Calculated properties

Mg2Ag3In3 (P-6m2) was studied in LDA, where its D(E) averaged from about 0.2 eV below to about 0.2 eV above EF equals 0.275 states/eV per atom.
MgZn4O5 (I-4m2) ((100) in-plane biaxial strain of -4.5%) was studied in rigid-ion Morse (force field), where its average volume per atom equals 11.3 Å³/atom.
Within GW (G₀W₀@LDA), Mg3P2 (P-3m1) ((0001) in-plane biaxial strain of +1%) is found to have a calculated band gap Eg of 1.92 eV. Experimentally, unstrained Mg3P2 (Ia-3) has a band gap of 1.6 eV (approximate value).
Within PBEsol, wurtzite GaN (P63mc) (+2% uniaxial strain along [0001], other dimensions held) is found to have a calculated band gap Eg of 1.69 eV. In experiments on unstrained GaN (wurtzite, P63mc), the band gap is 3.5 eV (300 K).
YInN2 (R-3m) was studied in PBE, where its electron band mass equals 0.17 mₑ.
Within PBE, LiCu4PAs2 (P4/mmm) (at 4 GPa) is found to have a calculated band gap Eg of 0.00 eV.
Within PBEsol, LaGaAlSb3 (P3m1) is found to have an average volume per atom of 33.7 Å³/atom.
FeCrSi2 (P21) was studied in PBEsol, where its unit-cell parameter a equals 4.493 angstrom, its length of lattice vector b equals 4.456 angstrom, its lattice parameter c equals 4.495 angstrom, its crystal density equals 6.054 g cm⁻³, its average nearest-neighbour interatomic distance equals 2.274 angstrom and its interaxial angle β in the conventional cell equals 90.87 degrees.
LiTiV2O6 (Cm) was studied in rev-vdW-DF2, where its magnetization M equals 0.30 μB per atom.
An ultrathin sheet of NbS2 was studied in PBE, where its D(E) averaged from about 0.2 eV below to about 0.2 eV above EF equals 0.886 states/eV per atom and its mean in-plane stiffness (2D Young's modulus) equals 88.34 N/m.
Within PBE+D3(BJ), Ga4TeSe3 (P3m1) is found to have an electron band mass of 0.09 mₑ.
TaNbSb2 (Cm) was studied in PBEsol, where its average volume per atom equals 20.7 Å³/atom.
Within PBEsol, Ga4N3P (Amm2) is found to have a crystal density of 5.456 g cm⁻³, an average nearest-neighbour interatomic distance of 2.010 angstrom, a unit-cell parameter a of 3.344 angstrom, a length of lattice vector b of 6.747 angstrom, a lattice parameter c of 9.492 angstrom and a mean first-shell distance ⟨R⟩ for the Ga site of 2.041 angstrom.
LiBaLaTeO6 (F-43m) was studied in PBEsol, where its electron band mass equals 1.03 mₑ.
Within HSEsol, ScAl4BN6 (P3m1) is found to have a calculated smallest direct gap of 3.545 eV.
Within MACE-MPA-0+D3(BJ) (machine-learned potential), Zn2SnGeO6 (R3) ((10-10) in-plane biaxial strain of +0.75%) is found to have an E_strain of 1.171 meV per atom and an average in-plane normal stress (+ tensile, − compressive) of 2.340 GPa.
Na3FeO4 (Pmn21) (+1.6% biaxial strain in the (001) plane) was studied in LDA, where its unit-cell parameter a equals 8.956 angstrom, its length of lattice vector b equals 4.718 angstrom, its lattice parameter c equals 4.578 angstrom, its crystal density equals 3.241 g cm⁻³, its average nearest-neighbour interatomic distance equals 1.924 angstrom and its shortest O nearest-neighbour distance equals 1.686 angstrom.
HfZrO4 (P21/c) was studied in PBE (remark: doubtful), where its electron band mass equals 0.78 mₑ.
Within LDA, NaYAsBr (R3m) (at 8 GPa) (remark: without LO-TO splitting) is found to have a highest optical phonon frequency at Γ of 236 cm^-1.
BaAgTeF (P4/nmm) was studied in PBE0, where its calculated band gap Eg equals 3.22 eV.
Within PW91, rock-salt ZrN (Fm-3m) (+2% uniaxial strain along [001]) is found to have a density of states at the Fermi level of 0.345 states/eV per atom, an average vF of 9.896 10⁵ m/s, an E_strain of 6.923 meV per atom and a uniaxial stress (tension positive) of 8.856 GPa.
LaRh2InSb (I4mm) was studied in PBE, where its average volume per atom equals 22.9 Å³/atom.
An ultrathin sheet of MoW3Se6Te2 (ΔL/L0 = +2% along the in-plane direction orthogonal to a shortest lattice vector, other dimensions clamped) was studied in r2SCAN, where its calculated smallest direct gap equals 1.468 eV.
Within revPBE, TiNi4As2 (P42/mnm) (-1.5% uniaxial strain along [110]) is found to have a calculated band gap Eg of 0.00 eV.